Calculated properties

rev-vdW-DF2 run on N2H4(ads) → 2 NH2(ads) on Mo(110) with 10.7 preadsorbed O atoms per nm², A = 1.12 nm² (remark: the layer has a lower arrangement that the search missed) finished: d(N–N) at the saddle point for the bond being cleaved = 1.90 Å, magnitude of the imaginary vibrational wavenumber at the saddle point, slab kept rigid = 477 cm⁻¹, total net Bader charge of the adsorbed species in the TS geometry = -0.14 e, ΔZPE‡ (forward) = -0.15 eV
r²SCAN-D4//ωB97X-D3(BJ) run on gas-phase dissociative ionization e⁻ + NEt3 → CH3CHN(CH2CH3)2 + H⁺ + 2 e⁻, parent molecule: triethylamine finished: thermodynamic threshold (T = 0 K) = 17.18 eV